[HSE06+D3(BJ)] ScAs3S6 (space group P21/m), Sb substituting for As (site 3 of 3), 1 in 12 (remark: doubtful: it includes the strain energy of another functional's geometry): substitution energy = -0.46 eV
[HSE06+D3(BJ)] ε-indium(II) selenide, In-site Ir (site 2 of 2), substitution level 1/16 (remark: doubtful: it includes the strain energy of another functional's geometry): substitution energy = 3.28 eV
[BEEF-vdW] Nb3NiSe6 (space group P6322), Co substituting for Ni, 1 in 4 (remark: not the ground state; doubtful: it includes the strain energy of another functional's geometry): substitution energy = 0.04 eV
[r2SCAN] SnSbTe3 (space group P21/m, #11), Sb-site P, substitution level 1/8 (remark: doubtful: it includes the strain energy of another functional's geometry): substitution energy = 0.81 eV
[r2SCAN] CoI2O6 (space group P21, #4), O-site P (site 1 of 6), substitution level 1/24 (remark: doubtful): substitution energy = 4.20 eV
[PET-OMat-S (machine-learned potential)] Ta3RuSe8 (space group Cm), Sb substituting for Se (site 3 of 4), 1 in 16 (remark: doubtful: it includes the strain energy of another functional's geometry): substitution energy = 2.09 eV
[r2SCAN] potassium plumbite (K2PbO2) (space group P-1, #2), O-site N (site 1 of 4), substitution level 1/16: substitution energy = 4.94 eV
[r2SCAN] Zr2ZnSi (space group C2), Mo substituting for Zr (next to 3 Si and 4 Zn), 1 in 14: substitution energy = 1.48 eV
[PBEsol] PuRuB4 (space group Cmmm, #65), Pu-site W, substitution level 1/4 (remark: not the ground state): substitution energy = 3.73 eV
[PET-MAD-S 1.6 (machine-learned potential)] chalcopyrite AgGaS2 (space group I-42d), Ta substituting for Ga, 1 in 10: substitution energy = 0.93 eV
[r2SCAN] zinc-blende mercuric telluride, Te-site Cl, substitution level 1/16 (remark: doubtful): substitution energy = -0.17 eV
[SevenNet-0 (machine-learned potential)] Cs2MgSnTe4 (space group I-42m, #121), Cs-site Ba, substitution level 1/8: substitution energy = -1.29 eV
[SevenNet-0 (machine-learned potential)] CsNa2F3 (space group Immm), Br substituting for F (6-fold site), 1 in 15 (remark: doubtful): substitution energy = 2.30 eV
[SCAN+rVV10] hexagonal gadolinium indate, In-site Pb, substitution level 1/6 (remark: doubtful: it includes the strain energy of another functional's geometry): substitution energy = 2.69 eV
[r2SCAN+D3(BJ)-ATM] WTi2SiC4 (space group Pm), B substituting for C (next to 1 Si, 2 Ti and 1 W), 1 in 16: substitution energy = 1.25 eV
[LDA] Mg2Ni3In3 (space group P63/mcm, #193), In-site Cd, substitution level 1/12 (remark: doubtful: it includes the strain energy of another functional's geometry): substitution energy = 0.44 eV
[SevenNet-l3i5 (machine-learned potential)] Y2PtZn5 (space group P21/m, #11), Zn-site Au (9-fold site), substitution level 1/20: substitution energy = -0.40 eV
[HSE06] Cd5ZnS2Te4 (space group P1, #1), Te-site Sb (site 3 of 4), substitution level 1/8 (remark: doubtful: it includes the strain energy of another functional's geometry): substitution energy = 1.86 eV
[MACE-MPA-0 (machine-learned potential)] Ti2Pt9Pd (space group P4/mmm, #123), Pt-site Ag (site 2 of 4), substitution level 1/18: substitution energy = 1.24 eV
[r2SCAN+D3(BJ)] GaAl6P4As3 (space group Imm2, #44), P-site Si (site 2 of 2), substitution level 1/8: substitution energy = 2.88 eV
[MACE-MPA-0 (machine-learned potential)] TiNbMo (space group P3m1, #156), Mo-site Mn, substitution level 1/9: substitution energy = 0.14 eV
[LDA] TiPt2S5Se (space group P3m1), I substituting for Se, 1 in 4 (remark: doubtful: it includes the strain energy of another functional's geometry): substitution energy = -0.24 eV
[r2SCAN] LiBa5Nb4O15 (space group R-3m, #166), O-site F (site 1 of 3), substitution level 1/15: substitution energy = 0.43 eV
[vdW-DF-C09] Ta4AuSiC2 (space group P-6m2, #187), Au-site Cd, substitution level 1/4 (remark: doubtful: it includes the strain energy of another functional's geometry): substitution energy = 0.49 eV
[LDA] linzhiite (iron disilicide), Si-site Nb, substitution level 1/16 (remark: doubtful: it includes the strain energy of another functional's geometry): substitution energy = 1.46 eV
[OFR2] calcium monoaluminate (CaAl2O4) (space group P21/m, #11), O-site Br (site 3 of 4), substitution level 1/16 (remark: doubtful: it includes the strain energy of another functional's geometry): substitution energy = 7.13 eV
[r2SCAN+rVV10] C15 TiCo2, Co-site Ge, substitution level 1/16: substitution energy = -1.12 eV
[MACE-MPA-0 (machine-learned potential)] Y3Sc2GaN6 (space group Cm, #8), N-site C (next to 2 Ga, 3 Sc and 1 Y), substitution level 1/18: substitution energy = 2.58 eV
[HSE06] palladium diselenide (PdSe2) (space group Pa-3, #205), Pd-site Be, substitution level 1/8 (remark: doubtful: it includes the strain energy of another functional's geometry): substitution energy = 0.24 eV
[SevenNet-l3i5+D3(BJ) (machine-learned potential)] In2S2Te (space group I41md, #109), S-site P, substitution level 1/12: substitution energy = 1.71 eV
[SevenNet-l3i5 (machine-learned potential)] TlCuHfS3 (space group Cmcm, #63), Hf-site Bi, substitution level 1/6: substitution energy = 4.33 eV
[PBEsol+SOC] ZrIr5P (space group P4/mmm, #123), Zr-site Na, substitution level 1/4: substitution energy = 5.78 eV